Computed values

an extra Ni atom in hydrogenated amorphous silicon carbonitride (SiCN:H) with 39% H, mean over cells' lowest sites | r²SCAN+rVV10 on r²SCAN geometries (remark: not checked against measurements; the glass is a bond-switching model) | charge-state transition level (+2/+1) referenced to the VBM 0.25 eV | charge-state transition level (+1/0) referenced to the VBM 1.15 eV | charge-state transition level (0/-1) referenced to the VBM 2.60 eV
rhombohedral yttrium oxide fluoride, As<sub>i</sub> | HSE06 (remark: a lower state may be missing; the guest may have taken a host atom's site; an unsure finite-size correction; the host's gap may be too narrow; this method missed its lab check) | charge-state transition level (+5/+3) referenced to the VBM 1.41 eV | charge-state transition level (+5/+3) under the CBM 5.22 eV
ordered In<sub>0.125</sub>Al<sub>0.875</sub>N (Cm), Cr<sub>i</sub>, ordered alloy | r²SCAN with HSE06 band edges (remark: a lower state may be missing; less sure for a partly filled d or f shell; an unsure finite-size correction; the host's gap may be too narrow) | charge-state transition level (+3/+2) referenced to the VBM 2.18 eV | charge-state transition level (+3/+2) under the CBM 2.35 eV | charge-state transition level (+2/+1) referenced to the VBM 3.32 eV | charge-state transition level (+2/+1) under the CBM 1.21 eV
germanium, (V<sub>Ge</sub> + H<sub>i</sub>) complex, M<sub>tot</sub> = 1 μ_B at q = -2, M<sub>tot</sub> = 0 μ_B at q = -3 | HSE06 (remark: less sure for a partly filled level) | charge-state transition level (-2/-3) referenced to the VBM 0.60 eV | charge-state transition level (-2/-3) under the CBM 0.20 eV
4H-SiC (P63mc), O on C's site next to a vacancy of Si, on the hexagonal site of C and the quasi-cubic site of Si, net spin 1 μB at charge +1 and 2 μB at charge 0 | HISS (remark: may be a broken-symmetry spin state; this method missed its lab check) | charge-state transition level (+1/0) referenced to the VBM 1.52 eV | charge-state transition level (+1/0) under the CBM 2.16 eV
InGaZnO4 (P2/m), Si on Ga's site next to a vacancy of O, with its cations ordered, on the O site with 1 Ga + 3 In neighbours at a mean 2.15 Å, net spin 1 μB at charge +2 and 0 μB at charge +1, in a metastable form at charge +1 | r²SCAN (remark: one charge is never the lowest (negative U); the pair isn't bound at some charges; this method missed its lab check) | charge-state transition level (+2/+1) referenced to the VBM 1.69 eV | charge-state transition level (+2/+1) under the CBM 0.10 eV
wurtzite CdSe (P63mc), Sb on Se's site | r²SCAN+rVV10 with HSE06 band edges (remark: spin-orbit coupling matters here, and is left out; a charge may not be stable; may be too deep; this method missed its lab check) | charge-state transition level (+3/+1) referenced to the VBM 0.11 eV | charge-state transition level (+3/+1) under the CBM 1.48 eV
substitutional P on the S sublattice next to an adjacent V_S in the same S sublayer of unsupported monolayer 2H-WS<sub>2</sub> | dielectric-dependent range-separated hybrid r²SCAN (remark: a charge is only barely stable; such values missed their lab check) | charge-state transition level (+1/0) referenced to the VBM 0.07 eV | charge-state transition level (+1/0) under the CBM 2.85 eV | (+1/0) charge transition level relative to the vacuum level -6.36 eV
N on As's site in free-standing monolayer arsenene (buckled honeycomb) | dielectric-dependent range-separated hybrid r²SCAN (remark: depends on the cell's size; such values missed their lab check) | charge-state transition level (0/-1) referenced to the VBM 2.80 eV | charge-state transition level (0/-1) under the CBM 0.29 eV | (0/-1) charge transition level relative to the vacuum level -3.50 eV
In_Mo defect in a free-standing 2H-MoS<sub>2</sub> monolayer | dielectric-dependent range-separated hybrid r²SCAN (remark: such values missed their lab check) | charge-state transition level (+1/0) referenced to the VBM 0.45 eV | charge-state transition level (+1/0) under the CBM 2.30 eV | (+1/0) charge transition level relative to the vacuum level -6.21 eV | charge-state transition level (0/-1) referenced to the VBM 1.64 eV | charge-state transition level (0/-1) under the CBM 1.11 eV | (0/-1) charge transition level relative to the vacuum level -5.02 eV
2H-WSe2 (P63/mmc), Fe on W's site | r²SCAN+rVV10 with HSE06 band edges (remark: less sure for a partly filled d or f shell; a charge may not be stable; this method missed its lab check) | charge-state transition level (-1/-2) referenced to the VBM 1.28 eV | charge-state transition level (-1/-2) under the CBM 0.23 eV | charge-state transition level (-2/-3) referenced to the VBM 1.50 eV | charge-state transition level (-2/-3) under the CBM 0.01 eV
tetragonal zirconium(IV) oxide, Co<sub>i</sub> | DD-RSH-CAM (remark: a lower state may be missing; less sure for a partly filled d or f shell; this method missed its lab check) | charge-state transition level (+1/-1) referenced to the VBM 6.07 eV | charge-state transition level (+1/-1) under the CBM 0.60 eV
ordered Hf<sub>0.5</sub>Zr<sub>0.5</sub>O<sub>2</sub> (Pc), (F<sub>O</sub> + H<sub>i</sub>) complex, ordered alloy, lowest-energy configuration for each charge state | r²SCAN (remark: not checked against measurements) | charge-state transition level (0/-2) referenced to the VBM 4.26 eV | ∂(ε(0/-2) − E<sub>VBM</sub>)/∂P 14 meV/GPa | pressure coefficient of the energy separation from the (0/-2) level up to the CBM -1 meV/GPa
B-Ta2O5 (C2/c), Ir on Ta's site | HSE06 (remark: spin-orbit coupling matters here, and is left out; less sure for a partly filled d or f shell; the host's gap is unsure) | charge-state transition level (+1/0) referenced to the VBM 1.64 eV | charge-state transition level (+1/0) under the CBM 3.12 eV | charge-state transition level (0/-1) referenced to the VBM 2.24 eV | charge-state transition level (0/-1) under the CBM 2.52 eV | charge-state transition level (-1/-2) referenced to the VBM 2.73 eV | charge-state transition level (-1/-2) under the CBM 2.03 eV
corundum (aluminum(III) oxide), (Cl<sub>O</sub> + H<sub>i</sub>) complex, ground-state configuration in each charge state | r²SCAN (remark: not checked against measurements) | charge-state transition level (+2/0) referenced to the VBM 4.33 eV | ∂(ε(+2/0) − E<sub>VBM</sub>)/∂P -1 meV/GPa | pressure coefficient of the energy separation from the (+2/0) level up to the CBM 51 meV/GPa
vanadium on Mo's site beside a vacancy of Te in free-standing monolayer 2H-MoTe2 | r²SCAN+rVV10 (remark: such values missed their lab check) | charge-state transition level (-1/-2) referenced to the VBM 1.38 eV | charge-state transition level (-1/-2) under the CBM -0.21 eV | (-1/-2) charge transition level relative to the vacuum level -3.69 eV
hexagonal lanthanum sesquioxide, Fe<sub>La</sub>, ground-state configuration in each charge state | DD-r²SCAN (remark: not checked against measurements) | charge-state transition level (+2/+1) referenced to the VBM 1.17 eV | ∂(ε(+2/+1) − E<sub>VBM</sub>)/∂P -8 meV/GPa | pressure coefficient of the energy separation from the (+2/+1) level up to the CBM 11 meV/GPa
N_O in a-Ga<sub>2</sub>O<sub>3</sub>, Ga–O bond distances of 1.79, 1.86 and 1.98 Å at this oxygen site before the defect is introduced | HSE06 (remark: a learned potential made the glass; not checked against measurements, and a related check on crystals missed; one site in one model) | charge-state transition level (+1/-1) referenced to the VBM 1.65 eV
rutile tin(IV) oxide, Ba<sub>Sn</sub> | DD-RSH-CAM (remark: the host's gap may be too wide) | charge-state transition level (+2/0) referenced to the VBM 1.55 eV | charge-state transition level (+2/0) under the CBM 2.59 eV | charge-state transition level (0/-1) referenced to the VBM 2.10 eV | charge-state transition level (0/-1) under the CBM 2.05 eV | charge-state transition level (-1/-2) referenced to the VBM 2.60 eV | charge-state transition level (-1/-2) under the CBM 1.54 eV
hafnium(IV) silicate (I4<sub>1</sub>/amd), V<sub>Hf</sub>, M<sub>tot</sub> = 1 μ_B at q = -1, M<sub>tot</sub> = 0 μ_B at q = -2 | DD-r²SCAN (remark: one charge is never the lowest (negative U)) | charge-state transition level (-1/-2) referenced to the VBM 2.39 eV | charge-state transition level (-1/-2) under the CBM 6.19 eV
elemental silicon, (B<sub>Si</sub> + Te<sub>Si</sub>) complex, ground-state configuration in each charge state | DD-r²SCAN | charge-state transition level (+1/0) referenced to the VBM 0.96 eV | ∂(ε(+1/0) − E<sub>VBM</sub>)/∂P -7 meV/GPa | pressure coefficient of the energy separation from the (+1/0) level up to the CBM -10 meV/GPa
Hf adatom defect in free-standing monolayer h-BN | dielectric-dependent range-separated hybrid r²SCAN (remark: such values missed their lab check) | charge-state transition level (+1/0) referenced to the VBM 3.48 eV | (+1/0) charge transition level relative to the vacuum level -4.37 eV | charge-state transition level (0/-1) referenced to the VBM 6.65 eV | (0/-1) charge transition level relative to the vacuum level -1.20 eV
zinc-blende GeSi (F-43m), Cu on Si's site | DD-RSH-CAM (remark: less sure for a partly filled d or f shell; a lower state may be missing; a charge may not be stable; this method missed its lab check) | charge-state transition level (+1/0) referenced to the VBM 0.07 eV | charge-state transition level (+1/0) under the CBM 0.94 eV
cubic yttrium sesquioxide, Au<sub>Y</sub>, at the 24d position, 6 × O at ⟨d⟩ = 2.28 Å | DD-RSH-CAM (remark: spin-orbit coupling matters here, and is left out; less sure for a partly filled d or f shell; the host's gap may be too wide) | charge-state transition level (+1/0) referenced to the VBM 2.20 eV | charge-state transition level (+1/0) under the CBM 4.88 eV | charge-state transition level (0/-2) referenced to the VBM 3.67 eV | charge-state transition level (0/-2) under the CBM 3.41 eV
ordered Ga<sub>0.125</sub>Al<sub>0.875</sub>N (Cm), C<sub>N</sub>, ordered alloy, 2a site coordinated by 3 Al and 1 Ga at an average distance of 1.91 Å | DD-RSH-CAM (remark: this method missed its lab check) | charge-state transition level (+1/0) referenced to the VBM 1.19 eV | charge-state transition level (+1/0) under the CBM 4.80 eV | charge-state transition level (0/-1) referenced to the VBM 2.13 eV | charge-state transition level (0/-1) under the CBM 3.86 eV
Cu2O (Pn-3m), C on Cu's site | r²SCAN with HSE06 band edges + a hydrogenic model with r²SCAN's band mass (remark: spin-orbit coupling matters here, and is left out) | charge-state transition level (+1/0) referenced to the VBM 1.88 eV | charge-state transition level (+1/0) under the CBM 0.15 eV
wurtzite GaN (P63mc), interstitial Cr | DD-RSH-CAM (remark: a lower state may be missing; less sure for a partly filled d or f shell; this method missed its lab check) | charge-state transition level (+3/+2) referenced to the VBM 1.58 eV | charge-state transition level (+3/+2) under the CBM 2.05 eV | charge-state transition level (+2/+1) referenced to the VBM 3.00 eV | charge-state transition level (+2/+1) under the CBM 0.63 eV
substitutional defect Ag_Sn in an unsupported 1T-SnS<sub>2</sub> sheet one monolayer thick | r²SCAN+rVV10 + SOC (remark: such values missed their lab check) | charge-state transition level (0/-1) referenced to the VBM 1.26 eV | charge-state transition level (0/-1) under the CBM 0.69 eV | (0/-1) charge transition level relative to the vacuum level -5.85 eV | charge-state transition level (-1/-2) referenced to the VBM 2.42 eV | charge-state transition level (-1/-2) under the CBM -0.47 eV | (-1/-2) charge transition level relative to the vacuum level -4.69 eV
substitutional defect Cu_Zr in an unsupported 1T-ZrS<sub>2</sub> sheet one monolayer thick | r²SCAN+rVV10 (remark: such values missed their lab check) | charge-state transition level (+2/+1) referenced to the VBM -0.22 eV | charge-state transition level (+2/+1) under the CBM 1.75 eV | (+2/+1) charge transition level relative to the vacuum level -7.02 eV | charge-state transition level (+1/0) referenced to the VBM 0.58 eV | charge-state transition level (+1/0) under the CBM 0.96 eV | (+1/0) charge transition level relative to the vacuum level -6.22 eV
substitutional defect H_Se in an unsupported 1T-HfSe<sub>2</sub> sheet one monolayer thick | dielectric-dependent range-separated hybrid r²SCAN (remark: a shallow level, mostly set by the cell's size; depends on the cell's size; such values missed their lab check) | charge-state transition level (+1/0) referenced to the VBM 1.49 eV | charge-state transition level (+1/0) under the CBM 0.57 eV | (+1/0) charge transition level relative to the vacuum level -5.00 eV
1T-PtSe<sub>2</sub> (monolayer, free-standing), defect: Ti adatom | r²SCAN+rVV10 (remark: the same atoms are lower as another defect; such values missed their lab check) | charge-state transition level (+1/0) referenced to the VBM 0.08 eV | charge-state transition level (+1/0) under the CBM 1.50 eV | (+1/0) charge transition level relative to the vacuum level -5.87 eV
aluminium antimonide, H<sub>Sb</sub> | HSE06 (remark: spin-orbit coupling matters here, and is left out) | charge-state transition level (+2/0) referenced to the VBM 0.49 eV | charge-state transition level (+2/0) under the CBM 1.27 eV | charge-state transition level (0/-2) referenced to the VBM 0.96 eV | charge-state transition level (0/-2) under the CBM 0.79 eV